Calculated properties

crystal  space group  system  measured  functional  remark  result
Fe1 Hf2 In1  P4/mmm, no. 123  cobalt substitutional on iron (CoFe), 12.5% Co doping  -  PBEsol+DMFT  -  largest screened d-shell local moment in the paramagnetic phase 0.599 μB; max. instantaneous d moment 1.708 μB
TaPt2SSe5  P3m1  neutral Ta interstitial, 36-atom cell  -  r²SCAN+D3(BJ)  -  maximum atomic displacement in the host lattice 0.362 angstrom
Ti4Pt4GeSi3  I-42m  Sb substituting for Si (site 2 of 2), 1 in 6  -  DFT-PBEsol  -  theoretical width of the largest electronic gap close to EF 0.882 eV; theoretical highest occupied to lowest unoccupied eigenvalue gap 0.000 eV
N1 Sn1 Y2  P6₃/mmc, no. 194  -  -  vdW-DF3-opt2  -  theoretical bandgap energy 0.00 eV
Ca2 Hg1 Sn1  Fm3̄m, no. 225  -  -  WC  doubtful: the gap is so narrow that the bands may be crossed or inverted  theoretical minimum vertical band gap 0.115 eV
Cd5 Pb1 S3 Te3  Cm, no. 8  neutral vacant cadmium site (VCd) (site 4 of 5), 36-atom host supercell  -  rev-vdW-DF2  -  theoretical width of the largest electronic gap close to EF 0.415 eV; theoretical highest occupied to lowest unoccupied eigenvalue gap 0.000 eV
Au1 Ca3 Ge2 Sn3  P6̄2m, no. 189  -  -  PET-OMAD-S (machine-learned potential)  -  G_VRH 20.88 GPa; E_Hill 55.59 GPa; single-crystal elastic constant C11 84.22 GPa; single-crystal elastic constant C12 49.06 GPa; single-crystal elastic constant C13 33.86 GPa; single-crystal elastic constant C33 92.06 GPa
YNiP2  I-4m2  As substituting for P, 1 in 18  -  DFT (r2SCAN)  -  ΔE_sub 0.41 eV
Zr3Co2PtAl3  P-62m  -  -  hybrid DFT (HSE06)  doubtful: it includes the strain energy of another functional's geometry  formation enthalpy -0.65 eV atom⁻¹
Cr1 Ni5 Rh2  Pbam, no. 55  neutral vacant nickel site (VNi) (site 1 of 3), 32-atom host supercell  -  r²SCAN+rVV10  -  DOS within ~0.4 eV of EF 1.301 states/eV per atom; spin polarization around the Fermi energy -3.84 %; highest spin moment of any atom 2.095 μB
Al1 Au4 Ga3 La2  C222, no. 21  palladium substitutional on gold (PdAu) (site 2 of 3), 1/12 substitution  -  DFT (r2SCAN)  doubtful: it includes the strain energy of another functional's geometry  ΔE_sub -0.28 eV
Co3Pt4Cu  P4/mmm  (110) surface, 9.5 Å film  -  DFT (r2SCAN)  -  mean nearest-neighbour (NN) spacing 2.614 angstrom; extent of the slab's atomic coordinates along the surface normal 7.684 angstrom; shortest nearest-neighbor distance 2.585 angstrom
indium niobate (InNbO₄)  Pnc2, no. 30  silicon substitutional on indium (SiIn), 1/4 substitution  -  PBEsol+DMFT  -  largest screened d-shell local moment in the paramagnetic phase 0.839 μB; max. instantaneous d moment 1.504 μB
Ca2MgAsSb  Cmc21  -  -  DFT (r2SCAN)  -  conduction-band effective mass 0.33 m₀
K2RuBr6  C2/m  (110) surface, 11.7 Å film  -  BLYP  -  work function 5.38 eV
ZrTaS2Te2  P3m1  Nb substituting for Ta, 1 in 4  -  optB88-vdW  -  DOS within ~0.4 eV of EF 0.498 states/eV per atom
(112̄0) Al1 C1 Zr2 surface  R3̄m, no. 166  4.9 Å thick film  -  MACE-MPA-0 (machine-learned potential)  -  specific surface energy 2.07 J/m2
Nb4WMo5  P4/mmm  (110) surface, 9.0 Å film  -  vdW-DF3-opt2  -  work function 4.67 eV
Ta4Ga2N  Pbam  (010) surface, 14.7 Å film  -  hybrid DFT (HSE06)  doubtful: it includes the strain energy of another functional's geometry  specific surface energy 2.94 J/m2
RhCo3Ni2  P3m1  -  -  DFT (r2SCAN)  -  DOS within ~0.2 eV of EF 0.882 states/eV per atom; spin polarization around the Fermi energy -65.48 %; G_VRH 96.97 GPa; E_Hill 254.6 GPa; single-crystal elastic constant C11 376.5 GPa; single-crystal elastic constant C12 190.8 GPa
(0001) Ga1 Rh1 Zn2 surface  P6₃/mmc, no. 194  11.9 Å thick film  -  DFT (LDA)  -  work function 4.50 eV
plutonium monophosphide (PuP)  Fm3̄m, no. 225  -  band gap = 0 eV (a metal, no gap)  optB88-vdW  -  theoretical bandgap energy 0.00 eV
Ba1 Ca6 Mg2  P4/mmm, no. 123  neutral vacant magnesium site (VMg), 36-atom supercell, referenced to the pure elements  -  DFT-PBEsol  -  E_form 0.28 eV
Ag7 Au3 Zn1  P3, no. 143  neutral gold interstitial (Auᵢ), 33-atom host supercell  -  DFT (r2SCAN)  doubtful  DOS within ~0.4 eV of EF 0.242 states/eV per atom